With GFN1-xTB (tight binding), we obtain for AlB5N6 (P3m1, #156) (at 9 gigapascals) a cell volume per atom of 6.6 Å3/atom. With DD-PBE0, we obtain for CO2 (R-3m) (at 1.5 GPa) a calculated minimum direct band gap of 12.76 eV. Calculations on CrBr2 (Cmc21) with B1WC (remark: not the ground state) yield a largest local magnetic moment (spin contribution) of 3.731 Bohr magnetons. Calculations on Be2CuInTe4 (I-42m, #121) with MS2 yield a calculated E_gap of 0.96 eV.